Relaxed structures from a DFT study of these cases:
- P on Si's site with added H near the interface of Al2O3 on Si(001)
- P on Si's site near the interface of Al2O3 on Si(001)

They can include metastable forms and reference structures, such as a clean host or a free molecule. Learned potentials proposed many of the starting structures, and made any amorphous part.

A periodic cell (Al54H5O93PSi103, charge +2), relaxed in r2SCAN:
256
Lattice="10.8885 0 0 0 10.8885 0 0.0498 0.3116 31.9149" pbc="T T T"
O 1.478 4.244 0.023
O 4.047 7.084 0.108
Si 8.379 2.566 0.54
Si 0.256 5.284 0.512
Si 5.117 5.909 0.521
Si 6.018 10.42 0.481
Si 7.751 8.752 0.621
Si 10.705 0.422 0.67
Si 2.584 3.179 0.674
Si 3.053 8.248 0.699
Si 6.88 1.323 1.835
Si 1.398 6.951 1.796
Si 6.823 6.961 1.821
Si 1.45 1.538 1.935
Si 9.585 4.15 1.862
Si 9.505 9.68 1.874
Si 4.12 4.327 1.974
Si 4.327 9.668 1.988
Si 5.532 2.827 3.14
Si 8.225 5.579 3.142
Si 2.86 0.148 3.217
Si 0.05 8.303 3.161
Si 8.223 0.122 3.339
Si 0.032 2.843 3.304
Si 2.723 5.649 3.298
Si 5.561 8.253 3.355
Si 6.878 4.205 4.524
Si 9.576 6.943 4.544
Si 1.437 9.665 4.532
Si 4.174 1.526 4.585
Si 1.403 4.234 4.63
Si 9.589 1.488 4.664
Si 4.124 6.948 4.656
Si 6.894 9.627 4.693
Si 5.515 5.548 5.93
Si 0.096 0.116 5.951
Si 5.506 0.144 5.978
Si 2.794 2.864 5.955
Si 8.22 2.881 5.959
Si 0.04 5.601 5.958
Si 2.769 8.329 5.964
Si 8.267 8.266 6
Si 1.437 1.49 7.318
Si 6.878 1.506 7.326
Si 4.159 4.217 7.307
Si 9.583 4.233 7.325
Si 6.866 6.906 7.321
Si 1.42 6.956 7.316
Si 4.127 9.672 7.334
Si 9.628 9.657 7.318
Si 2.776 0.133 8.707
Si 8.259 0.132 8.67
Si 0.063 2.855 8.675
Si 5.518 2.872 8.674
Si 2.803 5.582 8.659
Si 8.23 5.569 8.708
Si 0.081 8.315 8.69
Si 5.504 8.289 8.673
Si 4.161 1.51 10.01
Si 1.429 4.232 10.013
Si 9.588 6.979 10.025
Si 6.883 9.66 10.014
Si 9.591 1.498 10.06
Si 6.87 4.208 10.065
Si 4.152 6.925 10.051
Si 1.407 9.663 10.082
Si 5.54 0.16 11.355
Si 8.221 2.836 11.449
Si 2.808 2.862 11.356
Si 0.064 5.611 11.352
Si 5.555 5.591 11.439
Si 2.781 8.281 11.407
Si 8.211 8.296 11.414
Si 0.047 0.147 11.464
Si 4.211 4.158 12.713
Si 9.58 4.282 12.697
Si 4.206 9.663 12.657
Si 1.5 1.492 12.75
Si 6.847 1.46 12.836
Si 1.402 6.926 12.762
Si 6.933 6.929 12.841
Si 9.545 9.641 12.812
Si 0.117 2.945 13.967
Si 2.859 5.532 14.01
Si 5.567 8.416 14.079
Si 2.886 10.965 14.056
Si 5.481 2.837 14.242
Si 8.296 5.542 14.247
Si 10.889 8.257 14.165
P 8.149 10.95 14.206
H 8.371 2.731 14.477
Si 4.134 7.039 15.248
Si 9.297 1.796 15.27
Si 1.377 9.738 15.342
Si 1.471 4.225 15.375
Si 4.056 1.463 15.588
Si 6.798 4.26 15.593
Si 9.592 6.953 15.677
Si 6.768 9.704 15.701
Si 0.352 0.697 16.333
Si 2.113 2.316 16.595
Si 2.637 8.207 16.636
Si 0.506 5.837 16.747
Si 5.646 5.986 16.681
Si 8.003 8.138 17.018
Si 5.555 0.468 17.145
Si 7.898 2.761 17.134
O 1.562 7.056 17.117
O 6.836 6.991 17.245
O 6.93 1.411 17.536
H 10.686 0.457 17.694
H 4.855 5.473 17.814
O 3.592 8.757 17.795
O 2.161 2.345 18.243
O 0.422 5.06 18.17
O 8.546 8.799 18.366
O 8.346 3.338 18.531
O 5.165 0.377 18.766
O 1.407 10.086 19.188
Al 1.595 0.89 19.328
Al 0.957 3.673 19.298
Al 7.001 0.865 19.488
Al 3.765 8.248 19.453
O 8.76 0.607 19.627
O 5.456 7.611 19.576
O 0.302 2.066 19.693
O 2.411 4.681 19.653
O 5.331 4.732 19.808
Al 1.131 6.093 19.767
O 7.909 5.59 19.877
O 2.239 7.512 19.954
Al 8.645 9.61 19.952
Al 6.244 6.134 20.064
O 10.68 7.265 20.069
Al 7.684 3.765 20.226
O 6.582 2.32 20.322
Al 0.846 8.832 20.33
O 6.904 10.12 20.306
O 0.099 4.774 20.515
Al 4.393 11.085 20.481
O 2.845 1.037 20.567
Al 3.853 4.44 20.601
Al 9.821 1.562 20.675
Al 9.165 6.565 20.727
O 4.277 9.378 20.71
O 10.171 9.665 20.811
Al 6.032 8.676 20.994
O 8.115 8.08 21.084
O 9.097 3.101 21.222
O 4.109 3.033 21.637
O 6.106 6.654 21.786
O 5.269 0.723 21.917
O 3.421 5.54 22.01
O 10.621 0.924 22.085
Al 2.696 2.011 22.056
Al 5.84 2.506 22.087
O 6.935 4.063 22.055
O 1.391 9.246 22.097
O 1.475 3.303 22.197
Al 10.519 4.38 22.176
O 9.096 5.646 22.269
Al 10.63 10.022 22.534
O 6.229 9.14 22.745
Al 4.673 6.481 22.779
O 7.385 1.671 22.913
Al 8.218 8.429 22.89
Al 6.691 10.932 22.923
Al 8.348 3.117 23.011
Al 2.188 4.71 22.986
O 0.732 5.654 23.046
Al 7.249 5.565 23.122
O 10.01 8.306 23.182
O 8.371 10.207 23.24
O 3.989 7.965 23.288
O 2.097 1.05 23.378
Al 2.442 8.79 23.402
O 10.097 3.14 23.516
Al 0.322 1.698 23.666
O 5.306 2.728 23.96
O 5.498 5.551 23.987
Al 10.913 7.006 23.972
O 7.659 7.144 23.966
O 7.955 4.334 24.33
Al 4.995 9.2 24.276
O 10.716 10.822 24.279
O 2.978 4.08 24.401
O 5.787 10.835 24.52
O 1.476 7.881 24.585
O 3.247 9.867 24.604
Al 4.742 4.192 24.707
Al 9.098 10.473 24.855
Al 2.209 0.464 25.113
Al 5.111 1.428 25.099
O 1.025 2.014 25.416
O 10.258 6.152 25.364
Al 8.874 5.059 25.609
O 5.7 8.292 25.65
O 3.482 1.602 25.719
Al 7.386 7.671 25.659
O 8.54 9.038 25.709
Al 2.308 3.166 25.882
O 8.562 0.614 26.194
Al 1.97 8.402 26.243
O 1.484 10.196 26.426
O 4.473 4.336 26.48
O 1.85 4.923 26.518
O 7.718 6.091 26.452
O 5.897 2.031 26.57
O 9.874 4.221 26.825
O 3.459 7.436 26.764
Al 0.281 5.72 26.924
Al 3.382 5.699 27.073
Al 7.364 1.368 27.193
O 0.78 7.496 27.204
Al 5.181 8.107 27.424
Al 8.229 9.741 27.381
Al 4.722 2.856 27.675
O 7.246 8.279 27.689
Al 0.424 10.861 27.714
O 2.725 2.901 27.758
O 9.953 9.716 27.949
Al 9.682 2.969 28.004
O 7.973 2.639 28.194
Al 7.612 6.578 28.181
O 7.054 10.879 28.221
O 10.623 1.508 28.34
O 5.647 6.533 28.259
O 4.674 9.418 28.388
Al 10.633 8.123 28.505
O 9.429 6.879 28.55
O 0.524 5.206 28.689
O 4.431 1.344 28.767
Al 1.912 4.182 28.929
O 3.312 5.277 28.858
O 1.8 10.927 28.921
Al 2.703 1.53 28.952
O 5.597 3.767 28.955
Al 5.453 10.747 29.116
O 7.957 5.21 29.302
Al 5.002 5.39 29.413
Al 7.277 3.625 29.535
Al 9.811 5.394 29.622
O 9.915 3.501 29.696
O 1.654 2.667 29.926
O 0.569 8.558 29.906
Al 10.854 2.05 30.173
Al 1.412 9.926 30.363
O 5.71 10.916 30.837
O 0.397 0.406 31.028
O 5.534 5.538 31.031
O 7.534 3.149 31.161
O 10.298 6.003 31.171
H 8.228 8.686 31.155
H 3.465 2.875 31.519
O 2.636 9.617 31.496
O 9.791 1.966 31.887

A periodic cell (Al54H5O93PSi103), relaxed in r2SCAN:
256
Lattice="10.8885 0 0 0 10.8885 0 0.0498 0.3116 31.9149" pbc="T T T"
O 1.453 4.244 0.034
O 4.037 7.094 0.104
Si 8.371 2.58 0.544
Si 0.239 5.296 0.522
Si 5.109 5.921 0.528
Si 6.007 10.43 0.489
Si 7.739 8.762 0.632
Si 10.699 0.439 0.675
Si 2.565 3.188 0.688
Si 3.045 8.256 0.71
Si 6.869 1.338 1.836
Si 1.385 6.962 1.801
Si 6.808 6.973 1.834
Si 9.567 4.165 1.87
Si 9.498 9.695 1.874
Si 1.434 1.549 1.951
Si 4.108 4.34 1.976
Si 4.315 9.679 1.995
Si 5.518 2.84 3.147
Si 2.845 0.157 3.228
Si 8.209 5.591 3.157
Si 0.038 8.315 3.167
Si 8.213 0.138 3.338
Si 0.011 2.856 3.315
Si 2.712 5.661 3.304
Si 5.547 8.27 3.367
Si 6.86 4.217 4.539
Si 1.422 9.674 4.546
Si 4.16 1.539 4.594
Si 1.387 4.248 4.635
Si 9.562 6.958 4.557
Si 9.572 1.501 4.677
Si 4.11 6.959 4.667
Si 6.889 9.646 4.696
Si 5.496 5.562 5.944
Si 0.079 0.127 5.96
Si 5.499 0.16 5.98
Si 2.775 2.878 5.96
Si 8.199 2.89 5.973
Si 0.027 5.613 5.966
Si 2.753 8.337 5.976
Si 8.252 8.289 6.005
Si 1.421 1.5 7.328
Si 6.855 1.522 7.349
Si 4.136 4.228 7.321
Si 9.567 4.244 7.333
Si 6.851 6.93 7.324
Si 1.404 6.964 7.336
Si 4.126 9.682 7.332
Si 9.616 9.668 7.336
Si 2.778 0.143 8.695
Si 8.241 0.145 8.681
Si 0.039 2.859 8.683
Si 5.487 2.889 8.694
Si 2.781 5.59 8.68
Si 8.217 5.601 8.694
Si 0.068 8.328 8.707
Si 5.485 8.3 8.684
Si 4.133 1.515 10.035
Si 1.407 4.227 10.031
Si 6.852 4.256 10.049
Si 9.579 6.98 10.042
Si 6.872 9.664 10.029
Si 9.573 1.501 10.082
Si 4.138 6.933 10.073
Si 1.43 9.672 10.075
Si 0.063 0.132 11.445
Si 5.516 0.156 11.364
Si 2.748 2.841 11.389
Si 8.18 2.888 11.41
Si 0.046 5.611 11.37
Si 2.77 8.288 11.426
Si 8.191 8.29 11.428
Si 5.537 5.606 11.45
Si 4.169 4.158 12.704
Si 9.538 4.298 12.718
Si 4.191 9.671 12.691
Si 1.405 1.515 12.816
Si 6.791 1.548 12.783
Si 1.385 6.923 12.786
Si 9.589 9.608 12.78
Si 6.887 6.966 12.877
H 9.305 1.209 12.989
P 8.456 0.429 13.935
Si 2.845 5.526 14.018
Si 10.874 2.979 14.071
Si 5.564 8.459 14.139
Si 2.852 10.982 14.06
Si 5.425 2.838 14.214
Si 8.266 5.569 14.24
Si 10.87 8.239 14.195
Si 4.158 7.001 15.259
Si 1.468 4.204 15.384
Si 1.427 9.667 15.365
Si 9.524 1.721 15.549
Si 6.81 4.197 15.548
Si 4.089 1.425 15.59
Si 9.572 6.932 15.721
Si 6.839 9.752 15.697
Si 0.442 0.589 16.421
Si 2.152 2.273 16.581
Si 2.664 8.14 16.627
Si 5.668 5.912 16.655
Si 0.513 5.804 16.769
Si 7.928 8.12 17.04
Si 5.59 0.356 17.109
Si 7.898 2.717 17.063
O 1.564 7.019 17.172
O 6.84 6.887 17.317
O 6.929 1.383 17.53
H 0.115 0.292 17.843
H 4.856 5.359 17.758
O 3.576 8.726 17.81
O 2.19 2.342 18.243
O 0.425 5.03 18.212
O 8.488 8.749 18.418
O 8.274 3.346 18.477
O 5.189 0.357 18.764
Al 1.608 0.848 19.3
Al 1.062 3.622 19.254
O 1.489 10.026 19.28
Al 6.999 0.879 19.426
Al 3.734 8.265 19.464
O 8.766 0.608 19.608
O 2.507 4.666 19.586
O 5.437 7.626 19.592
O 0.332 2.048 19.679
O 5.43 4.698 19.823
Al 1.166 6.045 19.756
O 7.926 5.614 19.863
Al 8.636 9.636 19.948
Al 6.264 6.164 20.016
O 2.251 7.47 20.009
O 10.694 7.202 20.096
Al 7.62 3.78 20.153
O 6.575 2.295 20.33
Al 0.855 8.778 20.358
O 6.902 10.167 20.365
Al 4.429 11.078 20.438
O 2.886 1.04 20.523
Al 9.821 1.599 20.63
Al 3.913 4.425 20.569
O 0.29 4.673 20.584
Al 9.123 6.633 20.707
O 4.277 9.382 20.73
O 10.169 9.626 20.809
Al 6.025 8.693 20.995
O 8.083 8.105 21.099
O 9.067 3.135 21.164
O 4.136 3.035 21.629
O 6.103 6.631 21.774
O 5.215 0.73 21.943
O 10.616 0.931 22.042
O 3.411 5.495 21.997
Al 2.822 1.903 22.069
Al 5.849 2.498 22.074
O 6.929 4.059 22.059
Al 10.439 4.434 22.149
O 1.381 9.211 22.113
O 9.088 5.69 22.236
O 1.53 3.109 22.383
Al 10.645 10.035 22.519
Al 4.654 6.466 22.748
O 6.221 9.13 22.76
O 7.368 1.666 22.911
Al 8.214 8.443 22.899
Al 6.672 10.925 22.909
Al 8.327 3.116 22.976
Al 2.18 4.642 22.972
O 0.725 5.602 23.059
Al 7.228 5.575 23.101
O 10.003 8.302 23.184
O 2.182 0.886 23.34
O 3.985 7.959 23.271
O 8.359 10.217 23.254
O 10.072 3.167 23.448
Al 2.433 8.77 23.41
Al 0.431 1.806 23.512
O 5.296 2.731 23.97
O 5.493 5.57 23.981
Al 10.912 6.99 23.95
O 7.662 7.144 23.964
O 10.755 10.822 24.246
O 7.955 4.346 24.313
Al 4.989 9.175 24.285
O 3 4.13 24.426
O 5.744 10.826 24.511
O 1.471 7.841 24.576
Al 4.76 4.207 24.708
O 3.21 9.755 24.732
Al 9.141 10.487 24.841
Al 2.156 0.445 25.094
Al 5.085 1.422 25.093
O 1.047 2.059 25.299
O 10.256 6.159 25.36
Al 8.875 5.062 25.595
O 3.456 1.577 25.705
Al 7.406 7.678 25.651
O 5.718 8.285 25.653
O 8.559 9.049 25.704
Al 2.321 3.164 25.852
O 8.57 0.614 26.19
Al 2.012 8.443 26.196
O 7.725 6.096 26.45
O 1.441 10.224 26.436
O 4.501 4.347 26.486
O 1.855 4.915 26.549
O 5.885 2.022 26.565
O 9.878 4.225 26.813
O 3.478 7.439 26.761
Al 0.288 5.748 26.914
Al 3.396 5.705 27.062
Al 7.364 1.374 27.179
O 0.809 7.524 27.182
Al 5.191 8.111 27.421
Al 8.235 9.754 27.368
O 2.739 2.896 27.735
Al 4.733 2.867 27.677
O 7.259 8.29 27.686
Al 0.414 10.864 27.741
Al 9.68 2.981 27.995
O 9.945 9.725 27.963
O 7.969 2.652 28.179
Al 7.622 6.59 28.175
O 7.058 10.89 28.216
O 10.623 1.522 28.336
O 5.662 6.545 28.267
O 4.686 9.428 28.381
O 9.446 6.887 28.529
Al 10.652 8.133 28.484
O 0.523 5.229 28.682
O 4.436 1.356 28.773
O 3.323 5.281 28.846
Al 2.707 1.543 28.946
Al 1.913 4.196 28.872
O 1.804 10.941 28.93
O 5.607 3.778 28.956
Al 5.459 10.756 29.117
O 7.967 5.227 29.298
Al 5.007 5.401 29.416
Al 7.289 3.639 29.53
Al 9.82 5.411 29.617
O 9.913 3.516 29.685
O 1.652 2.694 29.895
O 0.575 8.577 29.89
Al 10.857 2.076 30.178
Al 1.41 9.941 30.372
O 5.709 10.92 30.837
O 0.399 0.429 31.027
O 5.532 5.553 31.034
O 7.538 3.16 31.153
O 10.296 6.018 31.167
H 8.206 8.696 31.162
H 3.433 2.877 31.526
O 2.632 9.622 31.498
O 9.789 1.985 31.881

A periodic cell (Al54H5O93PSi103, charge +1, net moment 1 μB), relaxed in r2SCAN:
256
Lattice="10.8885 0 0 0 10.8885 0 0.0498 0.3116 31.9149" pbc="T T T"
O 1.471 4.243 0.017
O 4.05 7.084 0.099
Si 8.378 2.568 0.541
Si 0.253 5.287 0.514
Si 5.121 5.911 0.522
Si 6.019 10.419 0.481
Si 7.75 8.748 0.615
Si 10.706 0.424 0.668
Si 2.579 3.18 0.671
Si 3.056 8.246 0.7
Si 6.882 1.321 1.833
Si 1.401 6.949 1.793
Si 6.824 6.96 1.821
Si 1.449 1.537 1.934
Si 9.584 4.149 1.861
Si 9.51 9.674 1.86
Si 4.121 4.326 1.965
Si 4.329 9.665 1.987
Si 5.53 2.825 3.134
Si 8.224 5.576 3.143
Si 2.859 0.144 3.212
Si 0.051 8.298 3.155
Si 8.23 0.113 3.326
Si 0.028 2.839 3.303
Si 2.727 5.644 3.293
Si 5.563 8.253 3.355
Si 6.876 4.2 4.523
Si 9.579 6.939 4.543
Si 1.439 9.657 4.528
Si 4.174 1.523 4.58
Si 1.405 4.228 4.623
Si 9.591 1.475 4.659
Si 4.129 6.939 4.652
Si 6.908 9.621 4.686
Si 0.099 0.106 5.946
Si 2.792 2.859 5.95
Si 8.214 2.862 5.947
Si 5.513 5.542 5.931
Si 0.043 5.592 5.949
Si 5.52 0.143 5.958
Si 2.773 8.32 5.955
Si 8.269 8.26 5.996
Si 1.444 1.475 7.316
Si 6.871 1.504 7.333
Si 4.155 4.208 7.309
Si 9.586 4.207 7.302
Si 1.425 6.944 7.311
Si 6.874 6.894 7.32
Si 9.632 9.648 7.318
Si 4.155 9.661 7.305
Si 2.819 0.122 8.671
Si 8.258 0.127 8.663
Si 0.057 2.838 8.663
Si 5.501 2.865 8.685
Si 8.23 5.53 8.677
Si 2.8 5.574 8.661
Si 0.083 8.301 8.678
Si 5.512 8.286 8.663
Si 4.158 1.492 10.036
Si 1.428 4.204 10.006
Si 4.168 6.918 10.043
Si 9.601 6.916 9.986
Si 1.467 9.642 10.026
Si 6.896 9.651 10.015
Si 9.59 1.481 10.063
Si 6.868 4.197 10.067
Si 0.071 5.583 11.346
Si 8.223 8.232 11.349
Si 0.124 0.13 11.379
Si 5.55 0.142 11.375
Si 2.765 2.831 11.374
Si 8.21 2.829 11.449
Si 5.559 5.598 11.433
Si 2.794 8.264 11.396
Si 9.773 9.443 12.58
Si 4.17 4.173 12.68
Si 9.546 4.294 12.7
Si 4.18 9.674 12.667
Si 1.415 1.503 12.796
Si 1.438 6.875 12.755
Si 6.768 1.542 12.862
Si 6.923 6.959 12.851
H 8.84 10.334 13.604
Si 10.829 2.925 14.034
Si 2.844 5.488 14.013
Si 0.067 8.199 14.134
Si 5.542 8.435 14.089
Si 2.855 10.984 14.056
Si 5.404 2.895 14.214
Si 8.275 5.565 14.232
P 7.865 0.428 14.54
Si 4.144 6.991 15.258
Si 1.421 9.674 15.346
Si 1.412 4.183 15.366
Si 4.043 1.483 15.577
Si 9.455 1.733 15.583
Si 6.805 4.228 15.561
Si 9.601 6.957 15.661
Si 6.677 9.741 15.779
Si 0.375 0.556 16.421
Si 2.079 2.265 16.586
Si 2.659 8.156 16.617
Si 5.692 5.968 16.656
Si 0.505 5.816 16.758
Si 8.016 8.166 17.011
Si 7.89 2.771 17.103
O 1.573 7.017 17.14
Si 5.514 0.492 17.164
O 6.861 7.002 17.223
O 6.908 1.421 17.56
H 0.044 0.234 17.833
H 4.943 5.44 17.811
O 3.589 8.733 17.79
O 2.159 2.338 18.239
O 0.412 5.048 18.196
O 8.556 8.8 18.38
O 8.269 3.385 18.514
O 5.124 0.413 18.784
Al 1.589 0.865 19.325
Al 1.012 3.643 19.268
O 1.485 10.044 19.262
Al 6.99 0.895 19.466
Al 3.735 8.27 19.453
O 8.752 0.63 19.629
O 2.463 4.667 19.613
O 5.439 7.631 19.576
O 0.303 2.059 19.678
O 5.379 4.718 19.836
Al 1.143 6.064 19.77
O 7.899 5.634 19.876
Al 8.638 9.648 19.947
O 2.241 7.486 19.985
Al 6.234 6.166 20.053
O 10.681 7.23 20.098
Al 7.622 3.798 20.198
O 6.563 2.322 20.343
O 6.886 10.15 20.295
Al 0.851 8.801 20.358
Al 4.388 0.205 20.475
O 2.849 1.057 20.557
Al 3.874 4.437 20.595
O 0.216 4.707 20.564
Al 9.808 1.61 20.657
Al 9.121 6.631 20.725
O 4.268 9.389 20.718
O 10.171 9.657 20.805
Al 6.018 8.702 20.99
O 8.086 8.122 21.093
O 9.061 3.142 21.194
O 4.111 3.044 21.647
O 6.085 6.666 21.785
O 5.232 0.734 21.939
O 3.394 5.521 22.01
O 10.615 0.947 22.057
Al 2.759 1.958 22.082
Al 5.832 2.514 22.092
O 6.916 4.081 22.066
O 1.379 9.234 22.112
Al 10.449 4.429 22.169
O 9.078 5.691 22.252
O 1.481 3.179 22.355
Al 10.636 10.048 22.526
O 6.22 9.156 22.75
Al 4.642 6.485 22.766
O 7.36 1.686 22.921
Al 8.202 8.461 22.901
Al 6.669 10.946 22.936
Al 8.318 3.134 23.001
Al 2.166 4.678 22.995
O 0.712 5.635 23.058
Al 7.222 5.59 23.121
O 9.995 8.321 23.183
O 3.978 7.979 23.279
O 8.356 10.236 23.254
O 2.148 0.948 23.362
Al 2.427 8.792 23.417
O 10.059 3.173 23.483
Al 0.39 1.793 23.567
O 5.289 2.74 23.975
O 5.482 5.578 23.986
Al 10.898 7.012 23.963
O 7.65 7.164 23.968
O 7.938 4.36 24.327
Al 4.98 9.196 24.29
O 10.738 10.844 24.255
O 2.988 4.122 24.424
O 5.748 10.841 24.525
O 1.462 7.867 24.584
Al 4.747 4.215 24.718
O 3.215 9.805 24.698
Al 9.125 10.502 24.85
Al 2.163 0.463 25.11
Al 5.082 1.436 25.107
O 1.032 2.063 25.339
O 10.246 6.168 25.365
Al 8.867 5.071 25.607
O 3.454 1.596 25.723
Al 7.394 7.691 25.663
O 5.704 8.298 25.655
O 8.546 9.063 25.706
Al 2.308 3.181 25.873
O 8.565 0.632 26.194
Al 1.987 8.438 26.219
O 1.441 10.223 26.434
O 4.482 4.355 26.492
O 1.845 4.934 26.531
O 7.714 6.105 26.454
O 5.883 2.038 26.572
O 9.871 4.233 26.822
O 3.462 7.448 26.766
Al 0.279 5.746 26.921
Al 3.378 5.713 27.073
Al 7.359 1.385 27.186
O 0.79 7.522 27.193
Al 5.178 8.118 27.424
Al 8.228 9.76 27.376
Al 4.721 2.873 27.682
O 7.251 8.294 27.685
Al 0.409 10.867 27.739
O 2.724 2.913 27.752
Al 9.677 2.984 28.002
O 9.939 9.728 27.966
O 7.966 2.656 28.19
Al 7.613 6.594 28.181
O 7.05 10.896 28.216
O 10.618 1.523 28.34
O 5.652 6.552 28.269
O 4.675 9.434 28.383
O 9.434 6.889 28.54
Al 10.638 8.135 28.496
O 0.521 5.226 28.687
O 4.428 1.36 28.773
Al 2.699 1.544 28.949
Al 1.907 4.198 28.917
O 3.312 5.29 28.858
O 1.802 10.938 28.925
O 5.598 3.781 28.958
Al 5.451 10.761 29.116
O 7.96 5.227 29.303
Al 5.001 5.405 29.416
Al 7.278 3.642 29.538
Al 9.812 5.409 29.622
O 9.913 3.516 29.693
O 1.648 2.683 29.915
O 0.574 8.572 29.896
Al 10.85 2.067 30.179
Al 1.417 9.935 30.366
O 5.711 10.922 30.835
O 0.402 0.416 31.022
O 5.544 5.543 31.03
H 8.216 8.681 31.145
O 7.537 3.155 31.158
O 10.299 6.015 31.171
H 3.454 2.875 31.511
O 2.64 9.614 31.493
O 9.792 1.97 31.879
